PbZrO3 (P4mm), on the lattice of PbTiO3 | HSE06 | calculated bandgap 3.08 eV
intermetallic V4Co3Ni5Sn4 (P-43m, no. 215) | PBE | magnetic moment 0.02 μ_B/atom
intermetallic Fe3Co3Ni2 (Pmmm, no. 47) | optB88-vdW | density of electronic states g(E) within roughly 0.2 eV on either side of the Fermi level 0.918 states/eV per atom | degree of spin polarisation around E_F -57.29 % | highest spin magnetic moment among all atomic sites 2.626 μ_B
beryllium cadmium zinc selenide BeCd2ZnSe4 (Pm, no. 6), (100)-plane biaxial strain: +1.5%, cell clamped out of plane | PBE0@PBE | calculated bandgap 2.48 eV
MoSe2, sheet, -0.5% biaxial strain in its plane | HSE06@PBE | VBM depth below vacuum 5.37 eV
Ga4N2PSb (I-42m, no. 121) | PBEsol | calculated density 5.621 g/cc | avg. NN distance r_NN 2.153 Å | lattice parameter a 5.125 Å | lattice parameter c 10.34 Å | ⟨d⟩ from the N site to its 4 NNs 2.064 Å
calcium titanium tin oxide Ca2TiSnO6 (P4/mmm, no. 123) | MACE-MPA-0 (machine-learned potential) (remark: without LO-TO splitting) | highest Γ-point phonon frequency 792 cm^-1
Zr3Ti4N7 (Immm), -1% biaxial strain in the (100) plane | PBE | density of electronic states g(E) within roughly 0.4 eV on either side of the Fermi level 0.390 states/eV per atom | energy relative to the unstrained structure 3.793 meV per atom | mean in-plane stress (negative in compression) -5.583 GPa